We ran PBEsol on r2SCAN+rVV10 geometries on rutile TiO2 with 2 Al for Ti and 1 O vacancy in 8 formula units (lowest arrangement found, (100) film at +1% biaxial strain, space group P1, the ideal rutile cell's axes) (remark: this method missed its lab check) and found that its optical permittivity along a is 5.51, its optical permittivity along b is 5.63 and its optical permittivity along c is 6.51.

We ran LDA on anatase TiO$_{2}$ co-doped with 1 Ca on Ti and 2 F on O sites per 8 formula units (space group P-42m, lowest-energy configuration sampled, fully relaxed at zero pressure, a ≤ b in the parent anatase frame) (remark: the same calculation in PBEsol on the r2SCAN+rVV10 structure missed its lab check) and found that its optical permittivity along a is 5.62, its optical permittivity along b is 5.62 and its optical permittivity along c is 5.28.

We ran LDA on rutile-type TiO$_{2}$ ((100) film at -3% biaxial strain, space group Pnnm, the ideal rutile cell's axes) (remark: the same calculation in PBEsol on the r2SCAN+rVV10 structure missed its lab check) and found that its optical permittivity along a is 7.50, its optical permittivity along b is 7.06 and its optical permittivity along c is 8.81.

When anatase TiO2 with 1 Pb for Ti and 2 Ta for Ti in 8 formula units (lowest arrangement found, stress-free, space group P2, the ideal anatase cell's axes a ≤ b) is calculated with GGA-PBEsol (remark: the same calculation in PBEsol on the r2SCAN+rVV10 structure missed its lab check), the optical permittivity along a is 5.95, the optical permittivity along b is 5.95 and the optical permittivity along c is 5.49.

When rutile-type TiO$_{2}$ ((110) film clamped to the lattice of WO2, space group Imma, the ideal rutile cell's axes a ≤ b) is calculated with PBEsol on r2SCAN+rVV10 geometries (remark: this method missed its lab check), the optical permittivity along a is 6.27, the optical permittivity along b is 6.27 and the optical permittivity along c is 8.07.

When rutile TiO2 with 1 Hf for Ti in 8 formula units ((001) film at -2% biaxial strain, space group C2/m, the ideal rutile cell's axes a ≤ b) is calculated with PBEsol on r2SCAN+rVV10 geometries (remark: this method missed its lab check), the optical permittivity along a is 7.07, the optical permittivity along b is 7.07 and the optical permittivity along c is 8.11.

When rutile-phase TiO$_{2}$ doped substitutionally with 1 Ca in place of Ti and interstitially with 2 H per 8 formula units (energetically most favorable arrangement found, stress-free monoclinic cell (Cm), referred to ideal rutile axes with a ≤ b) is calculated with GGA-PBEsol (remark: the same calculation in PBEsol on the r2SCAN+rVV10 structure missed its lab check), the optical permittivity along a is 5.97, the optical permittivity along b is 6.31 and the optical permittivity along c is 6.54.

We ran GGA-PBEsol on Sr$_{3}$Ti$_{2}$O$_{7}$:K,Ta (RP structure, 2 K_Sr and 2 Ta_Ti per 2 f.u.) (lowest arrangement found, stress-free, space group C2, the ideal Ruddlesden-Popper cell's axes a ≤ b) (remark: the same calculation in PBEsol on the r2SCAN+rVV10 structure missed its lab check) and found that its optical permittivity along a is 4.90, its optical permittivity along b is 4.90 and its optical permittivity along c is 4.47.

When rutile-type TiO$_{2}$ with 2 Ta on the Ti sublattice and 2 N on the O sublattice per 8-formula-unit cell (lowest in energy of the arrangements tried, relaxed to σ$_{ij}$ = 0, P1 space group, indexed on the ideal rutile cell with a ≤ b) is calculated with PBEsol on r2SCAN+rVV10 geometries (remark: this method missed its lab check), the optical permittivity along a is 7.55, the optical permittivity along b is 7.55 and the optical permittivity along c is 8.96.

When rutile-phase TiO$_{2}$ containing 1 Y and 1 Ta in place of Ti atoms per 16 formula units (energetically most favorable arrangement found, stress-free monoclinic cell (Cm), referred to ideal rutile axes with a ≤ b) is calculated with GGA-PBEsol (remark: the same calculation in PBEsol on the r2SCAN+rVV10 structure missed its lab check; the rutile cell can't hold a distortion that may lower it), the optical permittivity along a is 6.87, the optical permittivity along b is 6.87 and the optical permittivity along c is 7.92.

We ran GGA-PBEsol on rutile TiO2 with 2 Y for Ti and 1 O vacancy in 8 formula units (lowest arrangement found, (110) film at +2% biaxial strain, space group Imm2, the ideal rutile cell's axes a ≤ b) (remark: the same calculation in PBEsol on the r2SCAN+rVV10 structure missed its lab check; for one orientation of the dopants) and found that its optical permittivity along a is 5.46, its optical permittivity along b is 5.46 and its optical permittivity along c is 6.02.

When anatase TiO2 with 1 Lu for Ti and 1 interstitial H in 8 formula units (lowest arrangement found, stress-free, space group Cm, the ideal anatase cell's axes a ≤ b) is calculated with PBEsol on r2SCAN+rVV10 geometries (remark: this method missed its lab check), the optical permittivity along a is 5.96, the optical permittivity along b is 6.26 and the optical permittivity along c is 5.67.

We ran PBEsol on r2SCAN+rVV10 geometries on TiO$_{2}$ (anatase, 8 f.u.) with 4 of the Ti sites occupied by Y and 2 of the O sites vacant (space group C2/c, lowest-energy configuration sampled, fully relaxed at zero pressure, a ≤ b in the parent anatase frame) (remark: this method missed its lab check; the anatase cell is probably only metastable; the anatase cell is partly reconstructed) and found that its optical permittivity along a is 4.20, its optical permittivity along b is 4.17 and its optical permittivity along c is 4.24.

We ran GGA-PBEsol on a rutile cell of 8 TiO$_{2}$ formula units with 2 Ti replaced with Ga and 1 O atom removed (minimum-energy arrangement among those tried, (001) film, biaxial in-plane strain = -2%, P1, ideal rutile coordinate system with a ≤ b) (remark: the same calculation in PBEsol on the r2SCAN+rVV10 structure missed its lab check) and found that its optical permittivity along a is 6.14, its optical permittivity along b is 6.21 and its optical permittivity along c is 6.99.

When a perovskite cell of 4 SrTiO$_{3}$ units with co-substitution of 1 Sr by La and 1 Ti by Al (lowest in energy of the configurations sampled, (001) film biaxially strained by -2%, P2 structure, pseudocubic setting a ≤ b) is calculated with LDA (remark: the same calculation in PBEsol on the r2SCAN+rVV10 structure missed its lab check; for one orientation of the dopants), the optical permittivity along a is 5.67, the optical permittivity along b is 5.80 and the optical permittivity along c is 5.66.

We ran PBEsol on r2SCAN+rVV10 geometries on anatase TiO$_{2}$ co-doped with 1 In and 1 P on Ti sites per 8 formula units (lowest-energy arrangement identified, unstressed, Cm, a ≤ b in the ideal anatase setting) (remark: this method missed its lab check) and found that its optical permittivity along a is 6.25, its optical permittivity along b is 5.72 and its optical permittivity along c is 5.32.